Calculated properties

When ReMoS2Te2 (110) [Imm2, #44] (slab thickness = 5.0 Å) is calculated with r2SCAN, the electron work function is 4.78 eV.
We ran PBEsol on SnCu2Ag [Pmn2_1, #31] and found that its lattice parameter along the a axis is 4.425 Å, its unit-cell parameter b is 5.035 Å, its cell parameter along the c axis is 5.505 Å, its density is 9.575 g/cm3, its mean nearest-neighbour distance is 2.698 Å and its minimum atomic pair distance r_min is 2.675 Å.